Simulation summary

Crystal  Symmetry  Case  Functional  Remark  Result
CdNaO4V  Cmcm  substitutional chlorine impurity at the oxygen site (Cl_O) (2-fold site), 1 in 16  HSE06 hybrid DFT  -  calculated largest spacing between adjacent energy levels near the Fermi level 2.783 eV; calculated E_LUMO − E_HOMO 2.783 eV; cell spin magnetic moment 1 μ_B
Pt4S3Se5  -  substitutional bismuth impurity at the platinum site (Bi_Pt) (site 4 of 4) in a sheet, 25% Bi  r2SCAN meta-GGA  doubtful  work function φ 5.27 eV
scheelite-type O4SiZr  -  substitutional iron impurity at the silicon site (Fe_Si), 1 in 8  N12  doubtful: it includes the strain energy of another functional's geometry  substitutional energy 7.05 eV
FeNiPd3Zr  R3m  -  EAM (force field)  doubtful: the cell and its end members may not have kept one structure  ΔE_mix vs. F-43m ZrFeNi4 and F-43m ZrFePd4 34.54 meV atom⁻¹
HfTi2Sb  Cmcm  (110) surface, 7.6 Å film  DFT (PBEsol)  -  specific surface energy 2.15 J m-2
CdK2S4Sn  I-42m  (001) slab, 10.1 Å film  r2SCAN meta-GGA  -  specific surface energy 0.87 J m-2
AgCuS  Pnma  (100) slab, 15.9 Å film  PET-OMat-S (machine-learned potential)  -  specific surface energy 0.55 J m-2
Co5NiPt6  Immm  (001) slab, 11.3 Å film  DFT (PBEsol)  -  specific surface energy 2.60 J m-2
Al3NiRhRu  P4mm  substitutional germanium impurity at the aluminum site (Ge_Al) (next to 6 Al, 4 Ni and 4 Ru), 1 in 12  DFT-LDA  -  DOS near EF (about ±0.4 eV) 0.317 states/eV per atom
Ru2Ta3W  Imma  (001) slab, 13.4 Å film  DFT (PBEsol)  -  specific surface energy 3.02 J m-2
Au2Sc2Zn3  C2/m  (100) slab, 13.2 Å film  r²SCAN+rVV10  -  specific surface energy 1.62 J m-2
Li2MgS2Se2Sn  Pc  -  DFT (PBEsol)  -  average electron effective mass 0.33 m₀
CuIrMg2O6  R3  -  PBEsol+U  -  DOS near EF (about ±0.4 eV) 0.582 states/eV per atom
TaNbSn  I4mm  (100) surface, 8.8 Å film  DFT (PBEsol)  -  DOS near EF (about ±0.2 eV) 0.688 states/eV per atom
GaGeO3  P-31m  substitutional silicon impurity at the gallium site (Si_Ga), 1 in 6  DFT (PBEsol)  -  substitutional energy -0.58 eV
La2NiO6Zn  C2/m  neutral zinc vacancy (V_Zn), 40-atom cell, from the pure elements  r2SCAN meta-GGA  -  energy of formation 5.51 eV
Au5Cu4Mg  P4/mmm  (101) slab, 12.4 Å film  HSE06 hybrid DFT  doubtful: it includes the strain energy of another functional's geometry  specific surface energy 1.22 J m-2
Ag2BaIn4Rh  R-3m  -  HSE06 hybrid DFT  -  calculated band gap 0.00 eV
Ga9SrZn3  P-1  neutral hydrogen in an interstitial position (H_i), 26-atom cell, from the pure elements  r²SCAN+SOC  doubtful: it includes the strain energy of another functional's geometry  energy of formation 0.34 eV
LaSc2Ga4  Immm  (100) surface, 8.1 Å film  vdW-DF-C09  doubtful: it includes the strain energy of another functional's geometry  specific surface energy 1.54 J m-2
Al6C3N2  R-3m  substitutional tellurium impurity at the nitrogen site (Te_N), 1 in 8  r2SCAN meta-GGA  doubtful  substitutional energy 6.40 eV
NiBi2PtO6  R3  neutral H interstitial, 30-atom cell  r²SCAN+rVV10  -  cell spin magnetic moment 5 μ_B; max. atomic spin moment ms 1.640 μ_B
BBe4  P4/nmm  -  DFT (PBEsol)  -  DOS near EF (about ±0.2 eV) 0.089 states/eV per atom
Al8As5PSb2  Cm  neutral aluminum vacancy (V_Al) (site 5 of 8), 32-atom cell  BEEF-vdW  doubtful  cell spin magnetic moment 0.415 μ_B; max. atomic spin moment ms 0.047 μ_B